Calculated properties

Formula & Symmetry & Method & Computed band gap [eV] \\
\hline
La5RhSn2 & Pbam, #55 & r2SCAN & 0.00 \\